Simulation summary

Task: estimate the r²SCAN+U+rVV10 result for Li5V2Mo3O10 (space group P-1).
Answer: formation energy from the elements -2.23 eV/atom

Task: estimate the r²SCAN result for Ba₂OSe (space group R3̄m, #166).
Answer: formation energy from the elements -2.44 eV/atom

Task: estimate the r²SCAN result for ZrNa₃Cl₆F (space group P6₃mc, #186).
Answer: formation energy from the elements -2.25 eV/atom

Task: estimate the r²SCAN+rVV10 result for LaBi2O4Cl (space group P4/mmm).
Answer: formation energy from the elements -2.24 eV/atom

Task: estimate the r²SCAN+rVV10 result for FrIF (space group R3̄m, #166).
Answer: formation energy from the elements -1.85 eV/atom

Q: What does r²SCAN give for K₂PbNi₂C₄N₄ (space group Fmm2, #42) (nonmagnetic calculation)?
A: The formation energy from the elements is -0.13 eV/atom.

Q: What does PBEsol give for Cu₃RbO₂ (space group C2/c, #15)?
A: The formation energy from the elements is -0.66 eV/atom.

Q: What does r²SCAN+U give for NiLi₂IO₆ (space group P1, #1)?
A: The formation energy from the elements is -1.20 eV/atom.